crystal; space group; system; experiment; functional; remark; result
3C-silicon carbide; F-43m; -; formation enthalpy = -62.7 kJ/mol (3C, 298 K); BLYP; -; formation enthalpy -0.13 eV/atom
Bi1 Mg2 O6 V1; Pnma; -; -; r2SCAN meta-GGA; of the electrons alone, at long wavelengths; "refraction index 1.94; linear birefringence 0.147"
Hg3Se2Br2; C2/m; on the r2SCAN+rVV10 structure; band gap = 2.22 eV (direct); CAM-B3LYP; -; calculated bandgap 4.86 eV
cubic magnesium germanide; -; at the r²SCAN equilibrium geometry; -; AFQMC; -; energy required to separate the solid into free neutral atoms 2.74 eV/atom